We ran r2SCAN on a (001)-oriented NaPrO2 surface (space group No. 141) (thickness t = 5.4 Å) and found that its highest spin magnetic moment among all atomic sites is 1.857 μ_B.
When a (11-20)-oriented RuTlF6 surface (space group No. 166) (thickness t = 7.7 Å) is calculated with HSE06, the highest spin magnetic moment among all atomic sites is 2.269 μ_B.
We ran HSE06 on a slab model of the (001) surface of silver nickel oxide (AgNiO2) (~7 Å thick, indexed on the ordered crystal's axes, outermost Ag replaced by Na) (remark: doubtful: the run may have ended in a false, metastable or unconverged electronic or spin state) and found that its highest spin magnetic moment among all atomic sites is 0.378 μ_B.
We ran r2SCAN on a (10-10)-oriented Cs2SrMnBr6 surface (space group No. 164) (thickness t = 20.0 Å) and found that its highest spin magnetic moment among all atomic sites is 4.620 μ_B.
We ran HSE06 on a P-for-O substitution (P_{O}) in molybdenum(IV) oxide (MoO2) (space group No. 225) (substituted fraction x = 1/32) (remark: doubtful: the result may have an error that comes from the set-up or the analysis) and found that its highest spin magnetic moment among all atomic sites is 1.403 μ_B.
When FeNiTe (space group No. 164) is calculated with r²SCAN+rVV10 (remark: doubtful: differences from other cells or methods may come from unequal k-meshes, smearings or other settings), the highest spin magnetic moment among all atomic sites is 2.940 μ_B.
We ran HSE06 on a (010)-oriented V2Ti2O7 surface (space group No. 2) (thickness t = 15.0 Å) (remark: doubtful: the cells may be in different spin or electronic states, so their differences needn't come from the stated change) and found that its highest spin magnetic moment among all atomic sites is 1.602 μ_B.
We ran PBEsol on a (100)-oriented NbVN2 surface (space group No. 44) (thickness t = 7.1 Å) (remark: doubtful) and found that its highest spin magnetic moment among all atomic sites is 1.158 μ_B.